DFT results

Calculations on interstitial Zn in Si2CN4 (Aea2) with r2SCAN meta-GGA yield a closest zinc–nitrogen distance, charge state +2 of 2.05 Å and a closest zinc–carbon distance, charge state 0 of 2.59 Å.
With r2SCAN meta-GGA, we obtain for the point defect Zn_Y in Al3YN4 (Cm) (chemically ordered alloy) (remark: this charge state isn't settled) a closest zinc–nitrogen distance, charge state +2 of 1.89 Å and a Δr(Zn) from the lattice site, q = +2 of 0.54 Å.
With DD-RSH-CAM, we obtain for the point defect Zn_Al in wurtzite AlN a closest zinc–nitrogen distance, charge state +1 of 1.91 Å, a Δr(Zn) from the lattice site, q = +1 of 0.14 Å, a closest zinc–nitrogen distance, charge state 0 of 1.97 Å, a Δr(Zn) from the lattice site, q = 0 of 0.18 Å, a closest zinc–nitrogen distance, charge state -1 of 2.03 Å and a Δr(Zn) from the lattice site, q = -1 of 0.02 Å.
With r2SCAN meta-GGA, we obtain for the point defect Zn_Sc in ordered Sc0.125Al0.875N (Cm) (chemically ordered alloy) a closest zinc–nitrogen distance, charge state 0 of 1.96 Å and a Δr(Zn) from the lattice site, q = 0 of 0.02 Å.
With DD-RSH-CAM, we obtain for the point defect Zn_i in ordered Ga0.125Al0.875N (Cm) (chemically ordered alloy) a closest zinc–nitrogen distance, charge state +2 of 1.90 Å, a closest zinc–nitrogen distance, charge state 0 of 1.96 Å and a closest zinc–nitrogen distance, charge state -2 of 1.91 Å.
Calculations on the point defect Zn_i in hexagonal BN with DD-RSH-CAM yield a closest zinc–nitrogen distance, charge state +2 of 2.22 Å, a closest zinc–nitrogen distance, charge state +1 of 2.44 Å, a closest zinc–boron distance, charge state 0 of 2.49 Å and a closest zinc–boron distance, charge state -1 of 2.05 Å.